Simulation summary

transition-state theory on r2SCAN+rVV10 run on bare Ru(0001), tris(acetylacetonato)ruthenium adsorbed on a full inhibitor layer of aniline (bound by aniline → C6H6N* + ½ H2; 1.9 per nm²), 1.57 nm² cell, gas at 10 Pa (remark: not checked against measurements; it binds more strongly between the inhibitors; rates may be too high at low temperature; with estimated vibrations) finished: log10 of the equilibrium fractional coverage by the intact molecule, ignoring reactions (250 °C) = -6.4
transition-state theory on r2SCAN+rVV10 run on clean tungsten (110) surface, MoCl5 adsorbed on a full inhibitor layer of (3-aminopropyl)triethoxysilane (bound by APTES → SiC7H18NO2* + C2H5O*; 1.3 per nm²), 1.48 nm² supercell, gas pressure 10 Pa (remark: not checked against measurements; the adsorbed precursor is ionized, so this holds only at about one per cell; the reference layer relaxed to a lower form; with estimated vibrations) finished: log10 of the equilibrium fractional coverage by the intact molecule, ignoring reactions (400 °C) = 0.0
transition-state theory on optB88-vdW//r2SCAN+rVV10 run on clean TiN(100), MoOCl4 adsorbed on a full inhibitor layer of 3-hexyne (bound by hexyne → C6H9* + ½ H2; 2.8 per nm²), less one molecule per cell,, 1.78 nm² supercell, gas pressure 10 Pa (remark: not checked against measurements; its electronic state is in doubt; with estimated vibrations) finished: log10 of the equilibrium fractional coverage by the intact molecule, ignoring reactions (400 °C) = 0.0
transition-state theory on rev-vdW-DF2//r2SCAN+rVV10 run on amorphous MoO3 with 4.1 OH per nm² (a model of molybdenum's native oxide), tetrakis(dimethylamido)hafnium adsorbed on a full inhibitor layer of 3-hexyne (bound by hexyne + H* → C6H11*; 2.7 per nm²), less one molecule per cell,, 1.46 nm² cell, gas at 10 Pa (remark: not checked against measurements; one patch of a glass that a learned potential made; with estimated vibrations) finished: log10 of the equilibrium fractional coverage by the intact molecule, ignoring reactions (250 °C) = -7.0
transition-state theory on optB88-vdW//r2SCAN+rVV10 run on amorphous Al2O3 with 7.2 OH/nm², trimethylindium adsorbed on a full inhibitor layer of aniline (bound by aniline + OH* → C6H6N* + H2O; 4.5 per nm²), 1.11 nm² supercell, gas pressure 10 Pa (remark: not checked against measurements; one patch of a glass that a learned potential made; the slab has a lower form; with estimated vibrations) finished: log10 of the equilibrium fractional coverage by the intact molecule, ignoring reactions (250 °C) = -7.8
transition-state theory on r2SCAN+rVV10 run on amorphous HfO2 with 6.7 OH/nm², bis(cyclopentadienyl)cobalt adsorbed, 1.19 nm² supercell, gas pressure 10 Pa (remark: not checked against measurements; one patch of a glass that a learned potential made) finished: log10 of the equilibrium fractional coverage by the intact molecule, ignoring reactions (250 °C) = -3.8
transition-state theory on rev-vdW-DF2//r2SCAN+rVV10 run on wurtzite CoO(0001) with 5.7 bridging OH per nm² (a model of cobalt's native oxide), MoO2Cl2 adsorbed on a full inhibitor layer of butanethiol (bound by BuSH + OH* → C4H9S* + H2O; 5.7 per nm²), less one molecule per cell,, 1.40 nm² cell, gas at 10 Pa (remark: not checked against measurements; it binds more strongly between the inhibitors; rates may be too high at low temperature; this method nearly closes the oxide's gap; with estimated vibrations) finished: log10 of the equilibrium fractional coverage by the intact molecule, ignoring reactions (400 °C) = -9.8
transition-state theory on r2SCAN+rVV10 run on bare Rh(111), RuO4 adsorbed, 0.99 nm² cell, gas at 10 Pa (remark: a bond of the adsorbed molecule is much longer than in the gas; r2SCAN+rVV10's magnetism here may be an artefact) finished: log10 of the equilibrium fractional coverage by the intact molecule, ignoring reactions (250 °C) = 0.0
transition-state theory on rev-vdW-DF2//r2SCAN+rVV10 run on clean copper (111) surface, H2 adsorbed on a full inhibitor layer of isopropanol (bound by iPrOH → C3H7O* + ½ H2; 3.4 per nm²), 1.48 nm² supercell, gas pressure 10 Pa (remark: r2SCAN+rVV10 missed its lab check on layers' densities and losses) finished: log10 of the equilibrium fractional coverage by the intact molecule, ignoring reactions (250 °C) = -8.5
transition-state theory on optB88-vdW//r2SCAN+rVV10 run on disordered RuO2/Ru(0001) with 3.8 OH nm⁻², a stand-in for ruthenium's native oxide, tetrakis(dimethylamido)hafnium adsorbed on a full inhibitor layer of bis(dimethylamino)dimethylsilane (bound by SiMe2(NMe2)2 + H* → SiC4H12N* + C2H7N; 1.9 per nm²), less one molecule per cell,, 1.57 nm² supercell, gas pressure 10 Pa (remark: not checked against measurements; its electronic state is in doubt; one patch of a glass that a learned potential made; with estimated vibrations) finished: log10 of the equilibrium fractional coverage by the intact molecule, ignoring reactions (250 °C) = 0.0
transition-state theory on rev-vdW-DF2//r2SCAN+rVV10 run on Si(100)-(2×1), with one H on each dimer atom, carrying the product of Si-H* + Mo(NMe2)4 → Si-Mo(NMe2)3* + HNMe2, H2 adsorbed, 1.18 nm² cell, gas at 10 Pa (remark: not checked against measurements; the precursor's own reaction is doubtful) finished: log10 of the equilibrium fractional coverage by the intact molecule, ignoring reactions (250 °C) = -9.2
transition-state theory on r2SCAN+rVV10 run on amorphous Ta2O5 with 4.7 OH/nm², dicarbonyl(methylcyclopentadienyl)(nitrosyl)molybdenum adsorbed, 1.27 nm² supercell, gas pressure 10 Pa (remark: not checked against measurements; one patch of a glass that a learned potential made; the slab has a lower form) finished: log10 of the equilibrium fractional coverage by the intact molecule, ignoring reactions (250 °C) = -3.3
transition-state theory on HSE06-D3(BJ)//r2SCAN+rVV10 run on α-cristobalite SiO2(101) (Si-H coverage 4.9 nm⁻²), (cyclopentadienyl)tris(dimethylamido)hafnium adsorbed, 1.63 nm² supercell, gas pressure 10 Pa (remark: not checked against measurements) finished: log10 of the equilibrium fractional coverage by the intact molecule, ignoring reactions (250 °C) = -8.6
transition-state theory on HSE06-D3(BJ)//r2SCAN+rVV10 run on amorphous Si3N4 with 4.3 NH2 and 4.3 NH per nm², Mo(C6H6)2 adsorbed on a full inhibitor layer of acetylacetone (enol) (bound by Hacac + NH2* → C5H7O2* + NH3; 3.4 per nm²), less one molecule per cell,, 1.16 nm² cell, gas at 10 Pa (remark: not checked against measurements; a structure isn't fully relaxed; one patch of a glass that a learned potential made; the slab has a lower form; with estimated vibrations) finished: log10 of the equilibrium fractional coverage by the intact molecule, ignoring reactions (250 °C) = -6.4
transition-state theory on r2SCAN+rVV10 run on clean molybdenum (110) surface, (cyclopentadienyl)indium adsorbed on a full inhibitor layer of butanethiol (bound by BuSH → C4H9S* + ½ H2; 5.9 per nm²), less one molecule per cell,, 1.54 nm² supercell, gas pressure 10 Pa (remark: not checked against measurements; with estimated vibrations) finished: log10 of the equilibrium fractional coverage by the intact molecule, ignoring reactions (250 °C) = -9.9
transition-state theory on ωB97M-V//r2SCAN+rVV10 run on hydroxylated hexagonal La2O3(0001) (10.0 OH/nm²), bis(ethylcyclopentadienyl)ruthenium adsorbed, 1.20 nm² supercell, gas pressure 10 Pa (remark: not checked against measurements; the slab has a lower form; the surface has many forms, and lower ones may exist) finished: log10 of the equilibrium fractional coverage by the intact molecule, ignoring reactions (250 °C) = -4.7